Calculations on the band of the in-plane vibration of H bonded to three Ru (the higher in wavenumber of 2 such; one mode per cell) at the reacting site after the step NMe2* → MeN=CH2* + H* (earlier: NMe2 is adsorbed alone) on pristine Ru(0001) slab (computational cell 1.0 nm² in area) with r²SCAN+rVV10 (remark: not checked against measurements; the product may have lower forms) yield an IR band intensity per simulation cell (electric field along the surface normal) of 0.5 km/mol.
With HSE06 on r²SCAN geometries, we obtain for an O atom (bonded to 3 Ga; to 2 Ga and 1 Zn without the defect; 2.23 Å from the defect) at an O vacancy holding two H (charge 0; as two H on metals; the missing O was bonded to 3 Ga; nearest metals Ga at 1.7 Å, Ga at 1.9 Å, Ga at 2.1 Å, Zn at 2.9 Å and Ga at 3.0 Å) in amorphous Ga-Zn mixed oxide with a molar Ga-to-Zn ratio of 5:1 (remark: such values missed their lab check; a learned potential made the glass) a ¹⁷O NMR quadrupolar coupling parameter C_Q of 6.37 MHz.
Calculations on In on Si's site next to Sn on Si's site in diamond cubic Si [Fd-3m] (net spin 1 μB at charge 0 and 0 μB at charge -1) with hybrid DFT (HSE06) (remark: the pair isn't bound at some charges; such barriers missed their lab check, and real ones can be far lower) yield a nonradiative electron capture barrier in the Marcus approximation, charge state 0 before capture of 0.68 eV and a Marcus barrier for hole capture in charge state -1 of 0.09 eV.
Calculations on Ni(La) in hexagonal La2O3 (total magnetic moment 2 μB for q = -1 and 1 μB for q = -2, metastable configuration at q = -1) with DD-r²SCAN (remark: it has rearranged away from the named sites; such values missed their lab check) yield a full width at half maximum of the emission band at 0 K for electron capture at charge -1 of 0.47 eV.
Calculations on the reaction O-Hf(OiPr)3* → O-Hf(OH)(OiPr)2* + MeCH=CH2 (alkene elimination; following O-H* + Hf(OiPr)4 → O-Hf(OiPr)3* + iPrOH; the grafted Hf is bonded to one O and one OH of the surface) on low-cristobalite SiO2(101) carrying 4.9 single (Q³) SiOH groups per 100 Å² (simulation box cross-sectional area: 1.63 nm2) with RPBE//r²SCAN+rVV10 (remark: not checked against measurements) yield a reaction barrier of 1.61 eV and a back-reaction barrier from the surface-bound products of 1.23 eV.
Calculations on nickel on the Al sublattice at the Σ3 (111)[1-10] symmetric tilt grain boundary in RuAl with the CsCl structure (solute coverage 6.49 atoms/nm²) with LDA + Landauer transport (remark: the same calculation in r2SCAN missed its lab check on pure metals' clean boundaries; the functionals differ widely on the added resistance; the functionals differ on the solute's moment; may not be converged; its magnetic state is unsure) yield an additional specific resistance due to the solute of 0.25 fΩ m², an area-specific resistance of 1.74 fΩ m², a mean probability of electron backscattering at the interface of 70.7 % and a Landauer–Büttiker conductance per unit area of 0.4065 ×10¹⁵ S/m².
Calculations on Bi(Y) in cubic Y2O3 (charge -1, spin 1/2, on the Y site with 6 O at a mean 2.28 Å, about C3 symmetry, nucleus: Y with 6 O at 2.19 to 2.38 Å, 3.56 Å from the atom with the most spin, mean of 3 alike) with hybrid DFT (HSE06) (remark: this charge is never the stable one) yield a net unpaired spin inside the atomic Voronoi polyhedron of 0.001 electrons, a p-projected spin magnetization within the atom's PAW sphere of 0.002 electrons and an integrated d spin density inside the atomic PAW sphere of 0.001 electrons.
With detailed balance with unit sticking on optB88-vdW//rev-vdW-DF2, we obtain for C2H6_ads on rhodium (100) (remark: the same calculation in rev-vdW-DF2 missed its lab check on binding energies) a desorption rate constant at 200 °C, log10(k/s⁻¹) of 10.5, a desorption rate constant at 300 °C, log10(k/s⁻¹) of 11.0 and a desorption rate constant at 400 °C, log10(k/s⁻¹) of 11.4.
With transition-state theory with Eckart tunneling on ωB97M-V//ωB97X-D3(BJ), we obtain for the oxidative addition of CH4 to Ir(hfac)(CO) in the gas phase, giving IrH(hfac)(CH3)(CO) (hfac: hexafluoroacetylacetonate) (remark: this method missed its lab check on rates; in ωB97M-V at 300 °C it's limited by collisions, so only an upper bound; overstated, as the saddle lies below the reactants; may be far slower at low pressure) a log₁₀ reaction probability per collision (100 °C, high-pressure limit) of 0.0, a log₁₀ reaction probability per collision (200 °C, high-pressure limit) of 0.0, a log₁₀ reaction probability per collision (300 °C, high-pressure limit) of 0.0 and a log₁₀ reaction probability per collision (400 °C, high-pressure limit) of 0.0.
Calculations on an ordered monolayer of the phosphonic acid C6H6F9O3P (R-PO(OH)2 → RPO3H* + H*, R = 1H,1H,2H,2H-perfluorohexyl, H* on a surface anion) on (001) face of bare monoclinic HfO2 (1.9 molecules/nm², 1 per cell) with BEEF-vdW on rev-vdW-DF2 geometries (remark: this kind of calculation missed its lab check; such changes were mostly too negative; the surface may rebuild to a lower form; protons moved, so the layer isn't quite the equation's product; includes a rearrangement of the surface) yield a work function change upon coating (vacuum level shift, no band bending) of -0.97 eV.
Calculations on the ligand transfer O* + NbF5 → O-NbF4* + F*, which hands F to a top In atom (originally bonded to 5 O) on adsorbate-free In2O3(111) (bixbyite) (periodic surface cell, 1.78 nm² in area) with rev-vdW-DF2//r²SCAN+rVV10 (remark: not checked against measurements; a halogen has also taken the site of a surface O; includes a rearrangement of the surface) yield a product energy with respect to the separated reactants of -1.55 eV.
With r²SCAN ΔSCF on r²SCAN+rVV10 geometries, we obtain for a Cl atom (bonded to Zr, and to Co of the surface; one of 2 alike) of intact adsorbed ZrCl4 on pristine cobalt (0001) substrate (surface coverage 1.19 nm⁻²) (remark: its lab check passed, but had no case like this) a Cl 2p3/2 binding energy (referenced to the Fermi level, calibrated to one measured line) of 198.48 eV.